First-principles data

At the r2SCAN meta-GGA level, titanium disilicide (TiSi₂) [P6₂22, no. 180] (C40 phase, pure shear stress on the (0001) plane in the [01-10] direction) (remark: this method missed its lab check) shows a τ_ideal (true shear stress, first peak) of 15.0 GPa and a ratio of ideal shear strength to shear modulus of 0.148.

At the r2SCAN meta-GGA level, NbAl3 [I4/mmm] (D022 structure, in shear on (110) along [1-11], other stresses relaxed) (remark: this method missed its lab check) shows a τ_ideal (true shear stress, first peak) of 16.6 GPa and a ratio of ideal shear strength to shear modulus of 0.159.

At the r2SCAN meta-GGA level, stannic oxide (SnO₂) [P4₂/mnm, no. 136] (rutile type, shear system (110)[001], other stress components held at zero) (remark: this method missed its lab check) shows a τ_ideal (true shear stress, first peak) of 20.6 GPa and a ratio of ideal shear strength to shear modulus of 0.207.

At the HSE06 on r2SCAN geometries level, a periodically ordered alloy containing 1 Al_Ge per 16 Ge lattice sites in germanium (Ge) [Fd-3m, no. 227] (charge-neutral Ge₁₅Al cell with F-43m symmetry, sheared on the (111) plane in the [11-2] direction, remaining stresses relaxed to zero) (remark: not checked against measurements; a rough estimate, from a coarse k-mesh; earlier instabilities weren't tested) shows an ideal shear strength (estimated at the r2SCAN peak strain) of 6.07 GPa.

According to RPBE, tungsten carbide (WC) [P-6m2, no. 187] (WC-type, (11-22)[-1-123] shear, other stress components relaxed) (remark: the same calculation in r2SCAN missed its lab check) has a τ_ideal (true shear stress, first peak) of 71.5 GPa.

According to r2SCAN meta-GGA, dimolybdenum carbide (Mo₂C) [Pbcn, no. 60] (ζ-Fe₂N type, a < c < b, (010)[001] shear, other stresses relaxed) (remark: this method missed its lab check; in r2SCAN an instability sets in before the peak) has a τ_ideal (true shear stress, first peak) of 19.8 GPa and a ratio of ideal shear strength to shear modulus of 0.132.

According to optB88-vdW, phosphorus (P) [Cmce, no. 64] (black phosphorus structure, a < c < b, shear on (010) along [101], other stresses relaxed) (remark: the same calculation in r2SCAN+rVV10 missed its lab check) has a τ_ideal (true shear stress, first peak) of 0.57 GPa.

At the HSE06 on r2SCAN geometries level, InAs [F-43m] (in shear on (111) along [11-2], other stresses relaxed) (remark: the same calculation in r2SCAN missed its lab check) shows an ideal shear strength (estimated at the r2SCAN peak strain) of 4.30 GPa.

At the DFT (PBEsol) level, ruthenium metal (Ru) [Fm-3m, no. 225] ((111)[11-2] shear at a constant hydrostatic pressure of 4 GPa, other stress components relaxed, stress and strain relative to the hydrostatic state) (remark: not checked against measurements; in r2SCAN an instability sets in before the peak) shows a τ_ideal (true shear stress, first peak) of 25.3 GPa and an engineering shear strain γ at the ideal shear strength of 21 %.